PBEsol, with HSE06's band energies run on WSeS (space group R3m), carriers: holes finished: μ_h (best axis, full matrix elements) = 800 cm²/Vs, basal-plane hole mobility = 800 cm²/Vs, hole mobility parallel to the c axis of a uniaxial crystal = 360 cm²/Vs, product of the hole mobility and the 3/2 power of the relative DOS effective mass = 290 cm²/Vs, momentum relaxation time τ_m for holes = 220 fs, absolute value of the Seebeck coefficient S at p = 10¹⁸ cm⁻³ (p-type, same model) = 390 uV/K
PBEsol, with HSE06's band energies run on ordered In0.5Al0.5As (space group R3m), carriers: holes finished: μ_h (best axis, full matrix elements) = 580 cm²/Vs, ab-plane hole mobility μ_h for tetragonal, trigonal or hexagonal symmetry = 580 cm²/Vs, hole mobility parallel to the c axis of a uniaxial crystal = 120 cm²/Vs, product of the hole mobility and the 3/2 power of the relative DOS effective mass = 98 cm²/Vs, momentum relaxation time τ_m for holes = 87 fs, absolute value of the Seebeck coefficient S at p = 10¹⁸ cm⁻³ (p-type, same model) = 330 uV/K
PBEsol, with HSE06's band energies run on Ga2Si2As2TeSe (space group P3m1), carriers: holes finished: μ_h (best axis, full matrix elements) = 260 cm²/Vs, basal-plane hole mobility = 260 cm²/Vs, hole mobility parallel to the c axis of a uniaxial crystal = 2 cm²/Vs, product of the hole mobility and the 3/2 power of the relative DOS effective mass = 92 cm²/Vs, momentum relaxation time τ_m for holes = 31 fs, absolute value of the Seebeck coefficient S at p = 10¹⁸ cm⁻³ (p-type, same model) = 370 uV/K
PBEsol, with HSE06's band energies run on GaVO4 (space group Cmcm), carriers: holes finished: μ_h (best axis, full matrix elements) = 21 cm²/Vs, product of the hole mobility and the 3/2 power of the relative DOS effective mass = 38 cm²/Vs, momentum relaxation time τ_m for holes = 15 fs, absolute value of the Seebeck coefficient S at p = 10¹⁸ cm⁻³ (p-type, same model) = 520 uV/K, percentage of hole resistivity due to acoustic phonon scattering (rounded to the nearest 5%) = 5 %, m*_DOS,h (HSE06 bands) = 1.89 mₑ
PBEsol, with HSE06's band energies run on AlVO4 (space group Imma), carriers: holes finished: μ_h (best axis, full matrix elements) = 28 cm²/Vs, product of the hole mobility and the 3/2 power of the relative DOS effective mass = 42 cm²/Vs, momentum relaxation time τ_m for holes = 19 fs, absolute value of the Seebeck coefficient S at p = 10¹⁸ cm⁻³ (p-type, same model) = 510 uV/K, percentage of hole resistivity due to acoustic phonon scattering (rounded to the nearest 5%) = 5 %, m*_DOS,h (HSE06 bands) = 1.57 mₑ
PBEsol, with HSE06's band energies run on SrZnOTe (space group P63mc), carriers: holes finished: μ_h (best axis, full matrix elements) = 83 cm²/Vs, ab-plane hole mobility μ_h for tetragonal, trigonal or hexagonal symmetry = 83 cm²/Vs, hole mobility parallel to the c axis of a uniaxial crystal = 6 cm²/Vs, product of the hole mobility and the 3/2 power of the relative DOS effective mass = 26 cm²/Vs, momentum relaxation time τ_m for holes = 11 fs, absolute value of the Seebeck coefficient S at p = 10¹⁸ cm⁻³ (p-type, same model) = 400 uV/K
PBEsol, with HSE06's band energies run on WMoSe4 (space group P-6m2), carriers: holes finished: μ_h (best axis, full matrix elements) = 1600 cm²/Vs, basal-plane hole mobility = 1600 cm²/Vs, hole mobility parallel to the c axis of a uniaxial crystal = 170 cm²/Vs, product of the hole mobility and the 3/2 power of the relative DOS effective mass = 690 cm²/Vs, momentum relaxation time τ_m for holes = 330 fs, absolute value of the Seebeck coefficient S at p = 10¹⁸ cm⁻³ (p-type, same model) = 390 uV/K
PBEsol, with HSE06's band energies run on half-Heusler ZrPtSn, carriers: holes finished: μ_h (best axis, full matrix elements) = 140 cm²/Vs, product of the hole mobility and the 3/2 power of the relative DOS effective mass = 230 cm²/Vs, momentum relaxation time τ_m for holes = 66 fs, absolute value of the Seebeck coefficient S at p = 10¹⁸ cm⁻³ (p-type, same model) = 500 uV/K, percentage of hole resistivity due to acoustic phonon scattering (rounded to the nearest 5%) = 15 %, m*_DOS,h (HSE06 bands) = 1.38 mₑ